DFT results

An In atom (bonded to 6 O; 2.57 Å from the defect) at interstitial H (charge -1; as a hydroxyl; nearest metals In at 2.5 Å, In at 2.6 Å, In at 2.6 Å, In at 2.8 Å and In at 2.9 Å) in amorphous In-Zn-O with In:Zn = 5:1 was studied in DFT-r2SCAN (remark: such values missed their lab check, which had only other elements; a learned potential made the glass; it may ionize in a larger cell; metals trap two of the electrons, and in HSE06 such forms are almost never as stable as charge +1), where its quadrupole coupling constant C_Q of ¹¹⁵In equals 241 MHz and its quadrupole asymmetry parameter η equals 0.48.
An In atom (bonded to 7 O at 2.13 to 2.65 Å) in amorphous In-Ga-O with In:Ga = 2:1 (defect-free, quenched sample 4) was studied in r²SCAN with semicore states (remark: such values missed their lab check, which had only other elements; a learned potential made the glass), where its quadrupole coupling constant C_Q of ¹¹⁵In equals -149 MHz.